We ran r2SCAN on a Zn atom (bonded to 4 O; 3.03 Å from the defect) at an O vacancy (charge +2; the missing O was bonded to 2 Ga and 2 Zn; nearest metals Ga at 1.8 Å, Zn at 2.3 Å, Zn at 2.6 Å, Ga at 2.6 Å and Zn at 3.0 Å) in amorphous GaZnO_x (Ga/Zn = 2/1) (remark: such values missed their lab check; a learned potential made the glass; includes a lasting rearrangement of the glass) and found that its quadrupole coupling C_Q of ⁶⁷Zn is -20.6 MHz and its field-gradient asymmetry η is 0.70. We ran r2SCAN on a Zn atom (bonded to 4 O at 1.92 to 1.99 Å) (the lower in coupling of 2 such) in amorphous InGaZnO4 with a low mass density of 5.53 g cm⁻³ (pristine structure from quench run 6) (remark: such values missed their lab check; a learned potential made the glass) and found that its quadrupole coupling C_Q of ⁶⁷Zn is -15.7 MHz and its field-gradient asymmetry η is 0.44. When a Zn atom (bonded to 4 O at 1.91 to 2.05 Å) in amorphous In-Ga-Zn oxide (In:Ga:Zn = 3:1:2) (defect-free, quenched sample 4) is calculated with r²SCAN with semicore states (remark: such values missed their lab check; a learned potential made the glass), the quadrupole coupling C_Q of ⁶⁷Zn is -18.5 MHz. We ran LAK on r²SCAN geometries on a Zn atom (bonded to 4 O at 1.94 to 2.04 Å) in a-In–Ga–Zn–O with cation ratio In:Ga:Zn = 2:1:3 (pristine structure from quench run 1) (remark: such values missed their lab check; a learned potential made the glass) and found that its quadrupole coupling C_Q of ⁶⁷Zn is -21.8 MHz. We ran r2SCAN on a Zn atom (bonded to 4 O; to 5 O without the defect; 2.38 Å from the defect) at interstitial H (charge +1; as a hydroxyl; nearest metals Zn at 2.4 Å, In at 2.5 Å, Zn at 2.6 Å, In at 2.7 Å and Zn at 2.7 Å) in amorphous InZnO_x (In/Zn = 1/1) (remark: such values missed their lab check; a learned potential made the glass; includes a lasting rearrangement of the glass) and found that its quadrupole coupling C_Q of ⁶⁷Zn is 12.0 MHz and its field-gradient asymmetry η is 0.29. When a Zn atom (bonded to 4 O at 1.94 to 2.07 Å) in a-In–Ga–Zn–O with cation ratio In:Ga:Zn = 1:1:4 (pristine structure from quench run 3) is calculated with r2SCAN (remark: such values missed their lab check; a learned potential made the glass), the quadrupole coupling C_Q of ⁶⁷Zn is -18.6 MHz and the field-gradient asymmetry η is 0.81. When a Zn atom (bonded to 3 O; to 4 O without the defect; 2.62 Å from the defect) at an O vacancy holding one H (charge +1; as H on metal; the missing O was bonded to 2 In and 2 Zn; nearest metals In at 2.0 Å, Zn at 2.2 Å, In at 2.3 Å, Zn at 2.6 Å and In at 3.4 Å) in a-In–Ga–Zn–O with cation ratio In:Ga:Zn = 4:2:3 is calculated with HSE06 on r²SCAN geometries (remark: such values missed their lab check; a learned potential made the glass), the quadrupole coupling C_Q of ⁶⁷Zn is 55.1 MHz. When a Zn atom (bonded to 5 O; 3.25 Å from the defect) at interstitial H (charge -1; as H on metal; nearest metals Zn at 1.6 Å, Zn at 1.7 Å, Zn at 2.9 Å, Ga at 3.0 Å and Zn at 3.2 Å) in amorphous GaZnO_x (Ga/Zn = 1/2) is calculated with HSE06 on r²SCAN geometries (remark: such values missed their lab check; a learned potential made the glass; usually not the lowest form at this charge), the quadrupole coupling C_Q of ⁶⁷Zn is -30.9 MHz.